DFT results

formula; symmetry; theory; result
orthorhombic Ba2SnSe3F2; Pnma; r2SCAN+rVV10; "⟨V_Bader⟩(Ba) 24.7 Å³; ⟨V_Bader⟩(Sn) 19.9 Å³; ⟨V_Bader⟩(Se) 34.6 Å³; ⟨V_Bader⟩(F) 14.6 Å³"
Bi3SiO7; P63; r2SCAN meta-GGA; "⟨V_Bader⟩(Bi) 17.3 Å³; ⟨V_Bader⟩(Si) 2.8 Å³; ⟨V_Bader⟩(O) 14.0 Å³"
cubic ReTeS; F-43m; r2SCAN meta-GGA; "⟨V_Bader⟩(Re) 14.9 Å³; ⟨V_Bader⟩(Te) 28.9 Å³; ⟨V_Bader⟩(S) 21.2 Å³"
double perovskite LiLa2MoO6; -; r2SCAN+U; "⟨V_Bader⟩(Li) 3.0 Å³; ⟨V_Bader⟩(La) 17.8 Å³; ⟨V_Bader⟩(Mo) 9.0 Å³; ⟨V_Bader⟩(O) 13.1 Å³"
NaAg2AcCl6; R3; r2SCAN+rVV10; "⟨V_Bader⟩(Na) 9.2 Å³; ⟨V_Bader⟩(Ag) 19.6 Å³; ⟨V_Bader⟩(Ac) 24.8 Å³; ⟨V_Bader⟩(Cl) 31.7 Å³"
trigonal LiBaScF6; P-31c; r2SCAN meta-GGA; "⟨V_Bader⟩(Li) 3.0 Å³; ⟨V_Bader⟩(Ba) 26.1 Å³; ⟨V_Bader⟩(Sc) 8.1 Å³; ⟨V_Bader⟩(F) 16.6 Å³"
cubic Cs2KRuF6; Fm-3m; r2SCAN meta-GGA; "⟨V_Bader⟩(Cs) 34.0 Å³; ⟨V_Bader⟩(K) 17.7 Å³; ⟨V_Bader⟩(Ru) 12.0 Å³; ⟨V_Bader⟩(F) 15.1 Å³"
orthorhombic Ba2GaBi3; Pmm2; r2SCAN+rVV10; "⟨V_Bader⟩(Ba) 31.1 Å³; ⟨V_Bader⟩(Ga) 30.6 Å³; ⟨V_Bader⟩(Bi) 43.4 Å³"